First-principles data

According to r2SCAN meta-GGA, Co2FeSi6 (P-3m1, No. 164) has a density of 5.01 g/cc, a formation energy with respect to competing phases of 70 meV/atom, an atomisation energy per atom of 4.97 eV/atom and a N(E_F) of 0.47 per eV per atom. At the r2SCAN meta-GGA level, Nb2Ge (Pnnm, No. 58) shows a density of 8.21 g/cc, a formation energy with respect to competing phases of 64 meV/atom, an atomisation energy per atom of 6.03 eV/atom and a N(E_F) of 0.43 per eV per atom. At the r2SCAN meta-GGA level, Be2Hf (P6/mmm, No. 191) shows a density of 8.34 g/cc, a formation energy with respect to competing phases of 2 meV/atom, an atomisation energy per atom of 4.88 eV/atom and a N(E_F) of 0.49 per eV per atom. When it is measured, the density is 8.322 g/cm³ (X-ray density). At the r2SCAN meta-GGA level, GeSi11C12 (P31m) shows a density of 3.48 g/cc, a formation energy with respect to competing phases of 34 meV/atom and an atomisation energy per atom of 6.35 eV/atom. According to r2SCAN meta-GGA, Ge7Si25 (P1, No. 1) has a density of 3.04 g/cc, a formation energy with respect to competing phases of 6 meV/atom and an atomisation energy per atom of 4.49 eV/atom. At the HSE06 hybrid DFT level, Pd8CuSr7F48 (P-1, No. 2) shows a density of 3.91 g/cc and a formation energy with respect to competing phases of 0 meV/atom. At the r2SCAN+rVV10 level, NaTeO3 (P21/c, No. 14) shows a density of 5.43 g/cc, a formation energy with respect to competing phases of 79 meV/atom and an atomisation energy per atom of 3.83 eV/atom. At the r2SCAN meta-GGA level, Li2LaBC2 (I4/mmm) shows a density of 4.07 g/cc, a formation energy with respect to competing phases of 104 meV/atom, an atomisation energy per atom of 4.97 eV/atom and a N(E_F) of 0.13 per eV per atom. At the r2SCAN+U level, TlCa5Co2Se8O24 (C2, No. 5) shows a density of 3.86 g/cc and a formation energy with respect to competing phases of 15 meV/atom. At the r2SCAN meta-GGA level, Mn2As (F-43m, No. 216) shows a density of 6.34 g/cc, a formation energy with respect to competing phases of 116 meV/atom, an atomisation energy per atom of 3.36 eV/atom and a N(E_F) of 0.48 per eV per atom. According to r2SCAN+rVV10, MoTaCsSe2S2 (Pmm2, No. 25) has a density of 6.10 g/cc, a formation energy with respect to competing phases of -6 meV/atom and an atomisation energy per atom of 5.00 eV/atom. At the r2SCAN meta-GGA level, SnOs4Hf2Si (P4/mmm, No. 123) shows a density of 16.63 g/cc and an atomisation energy per atom of 7.04 eV/atom. At the r2SCAN+rVV10 level, Al5MnAg8K2F28 (P2/m, No. 10) shows a density of 4.96 g/cc, a formation energy with respect to competing phases of 16 meV/atom and an atomisation energy per atom of 4.46 eV/atom. At the r2SCAN meta-GGA level, Sr3GeN3 (R-3, No. 148) shows a density of 4.73 g/cc, a formation energy with respect to competing phases of -2 meV/atom and an atomisation energy per atom of 4.18 eV/atom. According to r2SCAN meta-GGA, Pt5Ni2Co5 (P4/mmm, No. 123) has a density of 14.87 g/cc, a formation energy with respect to competing phases of 29 meV/atom, an atomisation energy per atom of 5.22 eV/atom and a N(E_F) of 0.82 per eV per atom. According to r2SCAN meta-GGA, Nb5TaC6 (P63/mcm, No. 193) has a density of 8.87 g/cc, a formation energy with respect to competing phases of 14 meV/atom, an atomisation energy per atom of 7.79 eV/atom and a N(E_F) of 0.23 per eV per atom. According to r2SCAN+rVV10, SnCaTe2 (R-3m, No. 166) has a density of 5.31 g/cc and an atomisation energy per atom of 3.72 eV/atom. According to r2SCAN+rVV10, Re2Cd2O7 (Fd-3m, No. 227) has a density of 8.88 g/cc, a formation energy with respect to competing phases of -3 meV/atom, an atomisation energy per atom of 5.10 eV/atom and a N(E_F) of 0.24 per eV per atom. Measurements on it find a density of 8.82 g/cm³ (pyrochlore, single crystal, pycnometry). According to r2SCAN meta-GGA, Nb3AlO6 (P6322, No. 182) has a density of 6.08 g/cc and an atomisation energy per atom of 6.70 eV/atom. According to optB86b-vdW, Ta2MnF12 (R-3, No. 148) has a density of 5.01 g/cc and a formation energy with respect to competing phases of -37 meV/atom. At the r2SCAN meta-GGA level, Hf4ZnC3Bi (P21/m, No. 11) shows a density of 11.82 g/cc, a formation energy with respect to competing phases of 0 meV/atom, an atomisation energy per atom of 6.62 eV/atom and a N(E_F) of 0.20 per eV per atom. At the r2SCAN+rVV10 level, AlIn2Cu3Te6 (I-42d, No. 122) shows a density of 5.81 g/cc, a formation energy with respect to competing phases of 4 meV/atom and an atomisation energy per atom of 3.39 eV/atom. According to rev-vdW-DF2, Nb3Te4Se2 (C2/m) has a density of 7.01 g/cc, a formation energy with respect to competing phases of -5 meV/atom and a N(E_F) of 0.38 per eV per atom. According to BEEF-vdW, SnMg7Sc2 (P4/mmm, No. 123) has a density of 2.72 g/cc and a N(E_F) of 0.80 per eV per atom. At the r2SCAN meta-GGA level, OsTl2O5 (P21/c, No. 14) shows a density of 8.08 g/cc and an atomisation energy per atom of 4.29 eV/atom. At the r2SCAN meta-GGA level, VAuO3 (Pnma, No. 62) shows a density of 4.86 g/cc, a formation energy with respect to competing phases of 94 meV/atom and an atomisation energy per atom of 4.99 eV/atom. At the r2SCAN meta-GGA level, Zr7TiNi8BAs7 (Cm) shows a density of 7.92 g/cc, a formation energy with respect to competing phases of 56 meV/atom, an atomisation energy per atom of 5.40 eV/atom and a N(E_F) of 0.48 per eV per atom. At the r2SCAN meta-GGA level, ω-WB2 shows a density of 12.46 g/cc, an atomisation energy per atom of 7.10 eV/atom and a N(E_F) of 0.25 per eV per atom. Experimentally, WB2 (hexagonal) has a density of 12.75 g/cm³. According to r2SCAN+rVV10, In14Sc15Cs2Te31 (R3, No. 146) has a density of 5.63 g/cc, a formation energy with respect to competing phases of 55 meV/atom, an atomisation energy per atom of 3.91 eV/atom and a N(E_F) of 0.03 per eV per atom. At the r2SCAN+rVV10 level, BeAg2SiSe4 (I-4, No. 82) shows a density of 5.37 g/cc, a formation energy with respect to competing phases of 19 meV/atom and an atomisation energy per atom of 3.70 eV/atom. At the r2SCAN meta-GGA level, ScHf5N8 (C2/m) shows a density of 9.48 g/cc, an atomisation energy per atom of 7.05 eV/atom and a N(E_F) of 0.322 per eV per atom. At the r2SCAN+rVV10 level, Sc4GeTe4 (C2/m, No. 12) shows a density of 5.30 g/cc, a formation energy with respect to competing phases of 3 meV/atom, an atomisation energy per atom of 4.78 eV/atom and a N(E_F) of 0.09 per eV per atom.